Computed values

Crystal  Space group  Case  Theory  Calculated band gap Eg [eV]
C4GeSi4Sn  P3m1  (10-10)-plane biaxial strain: -1%  PBEsol  0.0